Simulation summary

We ran DFT-PBEsol on CrTi6Sb2 (space group Amm2, No. 38) (at 6 GPa) (remark: doubtful: the average over energy may be far from the value at the Fermi level itself, and can even change the other way) and found that its D(E) averaged from about 0.2 eV below to about 0.2 eV above EF is 1.074 states/eV per atom.
When Zr6Y2SO (space group Fm-3m, No. 225) is calculated with DFT-HSE06, the calculated VBM–CBM gap is 0.0 eV.
When AgTi2 (space group I4/mmm, No. 139) (uniaxially strained by -0.75% along [001]) is calculated with EAM (force field), the E_strain is 0.154 meV/atom and the tension-positive uniaxial stress is -0.359 GPa.
We ran DFT-PBEsol on LaCuIn (space group P63/mmc) (remark: doubtful: it relaxed to a cell whose proportions differ from the given one's by over 8%) and found that its volume is 23 Å^3/atom.